When La2GaAlO6 (P4/mbm) is calculated with DFT-PBE (remark: doubtful: it includes the strain energy of another functional's geometry), the energy relative to the I4/m order is 1.773 meV/atom.
When Sr2MgWO6 (P4/mcc) is calculated with PW91 (remark: doubtful: it includes the strain energy of another functional's geometry), the energy relative to the I4/m order is 97.34 meV/atom.